Q: What does HSE06 give for Co in an interstitial position in cubic indium phosphide (F-43m) (remark: a lower state may be missing; unreliable, as a larger cell changes the relaxation energy greatly; this method missed its lab check on levels)?
A: The relaxation energy (electron capture at charge +2) is 0.17 eV and the mean phonon energy (electron capture at charge +2) is 32 meV.

Task: estimate the detailed balance with unit sticking on RPBE//rev-vdW-DF2 result for AlH2(MeCp) adsorbed on Al/Sc-terminated Al3Sc(111) (remark: the same calculation in rev-vdW-DF2 missed its lab check on binding energies; some starts fell apart, so it may be short-lived).
Answer: log10 of the desorption rate constant in s⁻¹ (200 °C) 8.5, log10 of the desorption rate constant in s⁻¹ (300 °C) 10.2 and log10 of the desorption rate constant in s⁻¹ (400 °C) 11.3

Task: estimate the HSE06-D3//r²SCAN+rVV10 result for EtCOOH adsorbed on bare α-Al2O3(0001) (undissociated, 0.73 molecules/nm²) (remark: at best metastable, as a reacted form is lower in r2SCAN+rVV10).
Answer: adsorption energy (negative if bound) -1.81 eV

Q: What does r²SCAN + Boltzmann transport give for fcc Cu(111) under a monolayer of hexagonal BN (surface area per cell: 89 Å²) (remark: this method missed its lab check; the layer has no moiré or disorder to scatter from)?
A: The diffuseness 1 - p of electron scattering (share of drift momentum lost, 0 if specular) is 0.199 and the added resistivity times thickness per surface of a thick film is 2.32 μΩ cm nm.

Task: estimate the RPBE//r²SCAN+rVV10 result for the etch step *AlBr + *Br → AlBr2(g) (the Al is an adatom, and takes Br from the terrace) on Al(111) with 3.6×10¹⁴ Br/cm² on its terrace (periodic surface cell, 1.10 nm² in area) (remark: not checked against measurements; another form of the site takes a further ligand with no barrier).
Answer: reaction energy (to the adsorbed products, before desorption) -0.36 eV

Task: estimate the r²SCAN + SOC + Boltzmann transport with a constant mean free path result for pyrite-type rhodium diselenide (relaxed using the r2SCAN functional) (remark: the same calculation in r2SCAN missed its lab check).
Answer: ordinary weak-field Hall coefficient at 295 K (negative if electron-like) -2.24 ×10⁻¹⁰ m³/C

Q: What does DD-RSH-CAM give for Ti on Y's site in cubic Y2O3 (Ia-3) (on the 8a site with 6 O neighbours at a mean 2.28 Å) (remark: less sure for a partly filled d or f shell; the host's gap may be too wide; this method missed its lab check)?
A: The transition level above valence band (+1/0) is 4.29 eV and the transition level below conduction band (+1/0) is 2.79 eV.

Task: estimate the PBEsol result for an uncharged 180° domain wall in a CuInP2S6-type monolayer of CuInP2S6 (at +4% biaxial strain, started between two rows of mobile ions, two walls per 4 cells) (remark: not checked against measurements; the wall may be at a saddle, and functionals differ widely).
Answer: wall energy (negative if stripes are preferred) -21.62 meV/Å, wall width (from the steepest gradient between rows) 5.4 Å and peak polar displacement between the walls as a share of the uniform layer's 1.03

Q: What does r²SCAN-D4//ωB97X-D3(BJ) give for the gas-phase dissociative ionization e⁻ + MoO2(NMe2) → MoO2 + NMe2⁺ + 2 e⁻ (remark: not checked against measurements; a ground state's spin is unsure; the ion is taken intact, though it has a lower isomer)?
A: The thermochemical threshold energy at 0 K is 12.39 eV.

Task: estimate the transition-state theory on r²SCAN+rVV10 result for the reaction Ru(EtCp)(dmpd) → Ru(EtCp)* + dmpd* (Ru(EtCp)(dmpd) = (2,4-dimethylpentadienyl)(ethylcyclopentadienyl)ruthenium) at a full inhibitor layer of pyridine (bound by pyridine → C5H4N* + ½ H2; 4.5 per nm²) on pristine (100) surface of TiN (A = 1.78 nm², P = 10 Pa) (remark: not checked against measurements; from a constrained structure, not a true saddle; its electronic state is in doubt; the final products' energy is unknown; with estimated vibrations).
Answer: log10 of the net rate per site in s⁻¹, ignoring competing reactions (150 °C) -100.3, log10 of the net rate per site in s⁻¹, ignoring competing reactions (250 °C) -81.5 and log10 of the net rate per site in s⁻¹, ignoring competing reactions (350 °C) -68.6

Q: What does transition-state theory on rev-vdW-DF2//r²SCAN+rVV10 (no better than guessing on published processes) give for the initial uptake of trimethylaluminium with no inhibitor on bare TiN(100) against amorphous SiO2 terminated by 4.1 OH per nm² (precursor pressure at the surface 10 Pa) (remark: this method missed its lab check on sticking probabilities; first steps on ideal surfaces, not a film's selectivity; one patch of a glass that a learned potential made; the limits are for a further step that takes 1 s or no time; the slab has a lower form; this approach missed its lab check on selectivity; uptake on TiN(100) may be too high)?
A: The lower limit of log10 of the uptake rate on TiN(100) over that on SiO2 (250 °C) is -7.1, the lower limit of log10 of the uptake rate on TiN(100) over that on SiO2 (350 °C) is -7.0, the upper limit of log10 of the uptake rate on TiN(100) over that on SiO2 (250 °C) is 0.0 and the upper limit of log10 of the uptake rate on TiN(100) over that on SiO2 (350 °C) is -3.8.

Task: estimate the r²SCAN+rVV10 with PBEsol's Born charges and ε∞ result for perovskite SrTiO3 with 1 Zr for Ti in 4 formula units ((001) film clamped to the lattice of SrRuO3, space group P4, pseudocubic axes a ≤ b, single domain at 0 K and fixed strain) (remark: this method missed its lab check; functionals give different space groups; for one orientation of the dopants; the cell is polar, so this may be a frozen ferroelectric's response; omits the quantum motion that keeps real SrTiO3 non-polar).
Answer: lowest principal static permittivity 42.1, middle principal static permittivity 414 and highest principal static permittivity 414

Task: estimate the r²SCAN+rVV10 result for HCOOH/Si(111):CH3, with each top-layer Si bonded to a single CH3 (undissociated, 0.87 molecules/nm²).
Answer: net Bader charge on the adsorbate -0.02 e and vacuum level shift on adsorption -0.05 eV

Task: estimate the HSE06 (relaxed in HSE06) result for N_O in amorphous In-Ga-Zn-O (In:Ga:Zn = 2:3:1) (O site originally coordinated by two Ga (1.95, 2.12 Å) and two In (2.13, 2.30 Å), Fermi level at the CBM, relative to ½N2 and ½O2) (remark: a learned potential made the glass; not checked against measurements, and a related check on crystals missed; one site in one model).
Answer: formation energy (charge +1) 5.60 eV, formation energy (charge 0) 4.80 eV and formation energy (charge -1) 3.55 eV

Q: What does r²SCAN+rVV10//rev-vdW-DF2 give for the reaction CH3N(C)CH2CN(CH2)CH3* + O* → CH3N(C)CH2CN(CH)CH3* + OH* on Ni(111) (remark: not checked against measurements)?
A: The reaction energy (each species adsorbed separately) is -0.02 eV.

Q: What does ωB97M-V//ωB97X-D3(BJ) give for F⁻ formation from gas-phase HfF2⁻ by neutral loss of HfF (remark: not checked against measurements)?
A: The dissociation energy at 0 K is 4.17 eV.